First-principles data

orthorhombic Ti2CaO4 in Cmcm, P dopant on a Ti site (P(Ti)), dopant: P, 25% by r2SCAN meta-GGA → mean density of states in a window of roughly ±0.4 eV centred on EF 0.246 states/eV per atom
orthorhombic Ti2BN in Cmcm, neutral N vacancy (V(N)), 32 atoms per supercell by r2SCAN+rVV10 → mean density of states in a window of roughly ±0.4 eV centred on EF 0.395 states/eV per atom
SrCu2O3 in Cmmm by OFR2 → mean density of states in a window of roughly ±0.4 eV centred on EF 0.306 states/eV per atom
orthorhombic Al3NiRh2TiHf2 in Amm2 by r2SCAN meta-GGA → mean density of states in a window of roughly ±0.4 eV centred on EF 0.457 states/eV per atom